Simulation summary

At the PBE level, the (11-20) trigonal Cd2SeTe surface in P3m1 (6.7 Å film) shows a CBM depth below vacuum of 3.8 eV.